{"compound": "antimonselite (Sb₂Se₃)", "system": "(2 0 1)-oriented surface", "method": "r²SCAN+rVV10", "E_surf [J m-2]": 0.27}
{"compound": "V₃Ru₄Si", "space_group": "#123", "system": "(1 0 2)-oriented surface", "method": "r2SCAN", "E_surf [J m-2]": 2.69}
{"compound": "Ag₂TeS₃", "space_group": "#9", "system": "(1 1 1̄)-oriented surface", "method": "r2SCAN", "E_surf [J m-2]": 0.27}
{"compound": "Ca₂Cd₃Sn₆", "space_group": "#63", "system": "(1 5 1)-oriented surface", "method": "r2SCAN", "E_surf [J m-2]": 0.55}
{"compound": "Rb2S3", "space_group": "Cmc21", "system": "(112) surface", "method": "r²SCAN+rVV10", "E_surf [J m-2]": 0.32}
{"compound": "LaFe2H6", "space_group": "P6/mmm", "system": "(11-22) surface", "method": "r2SCAN", "E_surf [J m-2]": 0.89}
{"compound": "scheelite-type CaMoO4", "space_group": "I41/a", "system": "(001) surface", "method": "r2SCAN", "E_surf [J m-2]": 0.56}
{"compound": "CuCrSnSe₄", "space_group": "#74", "system": "(1 1 0)-oriented surface", "method": "r2SCAN", "E_surf [J m-2]": 0.46}
{"compound": "hexagonal perovskite Ba₃Cr₂WO₉", "system": "(101̄2)-oriented surface", "method": "r2SCAN", "E_surf [J m-2]": 1.26}
{"compound": "CuBSeS", "space_group": "#24", "system": "(0 1 2)-oriented surface", "method": "r2SCAN", "E_surf [J m-2]": 0.40}
{"compound": "La3Pd4Zn4", "space_group": "Immm", "system": "(121) surface", "method": "r2SCAN", "E_surf [J m-2]": 0.98}
{"compound": "Co₃InN", "space_group": "#221", "system": "(3 1 0)-oriented surface", "method": "r2SCAN", "E_surf [J m-2]": 1.52}
{"compound": "SmMn7O12", "space_group": "Im-3", "system": "(310) surface", "method": "r2SCAN", "E_surf [J m-2]": 1.44}
{"compound": "Ga₂SiSe", "space_group": "#122", "system": "(1 0 2)-oriented surface", "method": "r2SCAN", "E_surf [J m-2]": 0.78}
{"compound": "PdSeI", "space_group": "#131", "system": "(0 0 1)-oriented surface", "method": "r²SCAN+rVV10", "E_surf [J m-2]": 0.30}
{"compound": "Pr₂Sm₃Sn₄", "space_group": "#14", "system": "(3 0 2̄)-oriented surface", "method": "r2SCAN", "E_surf [J m-2]": 1.00}